First-principles data

According to r2SCAN meta-GGA, the (010) face of PdRhSe₂S₂ (No. 29) has an E_vac − EF of 4.60 eV.

At the r2SCAN meta-GGA level, the (112) surface of SrPd2As2 (P4/nmm) shows an E_vac − EF of 3.97 eV.

According to r2SCAN+rVV10, the (310) face of Lu₃Pd₅ (No. 63) has an E_vac − EF of 3.73 eV.

At the r2SCAN meta-GGA level, the (110) surface of Ta2C (Cmce) shows an E_vac − EF of 4.17 eV.

According to r2SCAN meta-GGA, the (100) face of Ta (No. 229) has an E_vac − EF of 3.77 eV. As measured, it has a work function of 4.1 eV (single crystal, (100) face, recommended from several methods).

According to r2SCAN meta-GGA, the (101̄7) face of Y₂Re₃Ir (No. 166) has an E_vac − EF of 3.48 eV.

According to r2SCAN+rVV10, the (100) surface of rock-salt YAs (Fm-3m) has an E_vac − EF of 4.01 eV.

According to r2SCAN meta-GGA, the (112̄0) face of Pt₂Ga₃ (No. 164) has an E_vac − EF of 4.87 eV.

According to r2SCAN meta-GGA, the (001) face of Nb₁₀O₂₃ (No. 12) has an E_vac − EF of 2.92 eV.

At the r2SCAN meta-GGA level, the (101) face of rammelsbergite (NiAs₂) (spin-unpolarized) shows an E_vac − EF of 5.09 eV.

At the r2SCAN+rVV10 level, the (001) surface of Ta2MoTe2 (I4/mmm) shows an E_vac − EF of 3.81 eV.

According to r2SCAN meta-GGA, the (110) face of ordered K₀.₁₂₅Na₀.₈₇₅ (No. 225) has an E_vac − EF of 2.62 eV.

According to r2SCAN meta-GGA, the (114) face of W₃FeB₃ (No. 63) has an E_vac − EF of 4.70 eV.

At the r2SCAN meta-GGA level, the (022̄1) face of Hg (No. 166) shows an E_vac − EF of 4.32 eV. In experiments on Hg (solid, R-3m), the work function is 4.49 eV.

According to r2SCAN meta-GGA, the (211) surface of Pd2Se (Pnma) has an E_vac − EF of 5.10 eV.

At the r2SCAN meta-GGA level, the (010) face of CrB-type HfPt shows an E_vac − EF of 4.10 eV.

According to r2SCAN meta-GGA, the (132) face of Ti₃BO (No. 63) has an E_vac − EF of 3.58 eV.

According to r2SCAN+rVV10, the (201) face of La₂Au₂In (No. 127) has an E_vac − EF of 3.16 eV.

According to r2SCAN+rVV10, the (041) surface of Pd4PtIn2Al (Pbam) has an E_vac − EF of 4.79 eV.

At the r2SCAN meta-GGA level, the (150) face of LaHg₂Ga₃ (No. 63) shows an E_vac − EF of 3.97 eV.

According to r2SCAN meta-GGA, the (0001) face of NaSiB (No. 194) has an E_vac − EF of 1.94 eV.

According to r2SCAN meta-GGA, the (001) face of Ru₄Zn₂Si₃ (No. 139) has an E_vac − EF of 3.56 eV.

According to DFT (PBEsol), the (001) face of ScTi₅N₄ (No. 70) has an E_vac − EF of 3.24 eV.

At the r2SCAN+rVV10 level, the (105) surface of AcCuAs2 (I4/mmm) shows an E_vac − EF of 3.93 eV.

At the r2SCAN meta-GGA level, the (310) face of MgAg₆Al₂ (No. 71) shows an E_vac − EF of 4.45 eV.

At the r2SCAN meta-GGA level, the (0001) surface of AlTi6O3 (P63/mmc) shows an E_vac − EF of 4.55 eV.

According to r2SCAN meta-GGA, the (100) face of Sc₃ZrN₄ (No. 139) has an E_vac − EF of 2.22 eV.

According to r2SCAN meta-GGA, the (001) face of Ta₅Ag (No. 12) has an E_vac − EF of 4.31 eV.

At the r2SCAN meta-GGA level, the (100) face of half-Heusler YPtSb shows an E_vac − EF of 3.74 eV.

At the r2SCAN meta-GGA level, the (112̄2) face of BaPtBi (No. 187) shows an E_vac − EF of 3.38 eV.

According to r2SCAN meta-GGA, the (110) face of LiTa₄B₅ (No. 63) has an E_vac − EF of 4.08 eV.

At the r2SCAN meta-GGA level, the (110) face of BaCuSi (No. 12) shows an E_vac − EF of 2.26 eV.